Calculations on Ga3P2As (#12) with HSE yield a calculated electronic band gap of 1.18 eV.

Calculations on LaCu2Si (#166) (in the unit cell of LaNi2Si) with HISS yield a calculated electronic band gap of 0.00 eV.

With HSE, we obtain for SrMg2Al2 (#139) (in the unit cell of SrMg2In2) a calculated electronic band gap of 0.00 eV.

With GGA-PBEsol, we obtain for PtSiO3 (#12) a calculated electronic band gap of 0.87 eV.